Calculations on the (110) surface of Ta5As4 in I4/m (13.8 Å film) with DFT (PBEsol) yield a specific surface energy of 1.15 J/m^2. Calculations on O substituting for N (site 8 of 8) in Si5GeN8 in Cc (1 in 16) with r2SCAN meta-GGA yield a calculated largest spacing between adjacent energy levels near the Fermi level of 4.208 eV and a calculated ε(lowest unoccupied) − ε(highest occupied) of 0.000 eV. With revPBE, we obtain for the (100) facet of lithium iron arsenide (LiFeAs) in P4/nmm, no. 129 (slab thickness = 5.7 Å) a total magnetic moment per atom of 0.66 Bohr magnetons per atom. Calculations on PtNiSi2 in Pm, no. 6 with r2SCAN meta-GGA yield a D(E) averaged from about 0.4 eV below to about 0.4 eV above E_F of 0.262 states/eV per atom. Calculations on the (10-10) facet of mercuric sulfide (HgS) in P63mc, no. 186 (slab thickness = 3.7 Å) with DFT (PBE) yield a specific surface energy of 0.11 J/m^2. With DFT (PBE), we obtain for a 2D sheet of In8I5Cl3 a ΔH_f of -0.64 eV per atom. With DFT (PBEsol), we obtain for the (100) surface of Pd2Ni3 in C2/m (11.2 Å film) a D(E) averaged from about 0.2 eV below to about 0.2 eV above E_F of 1.710 states/eV per atom, a spin polarization near the Fermi level of -80.03 % and a maximum site-projected spin moment of 0.879 μB. With DFT (PBEsol), we obtain for 4H-ZnS in P63mc a length of lattice vector a of 3.780 Å and a cell length c of 12.37 Å. Experiment gives it a = 3.81, c = 12.46 Å (4H).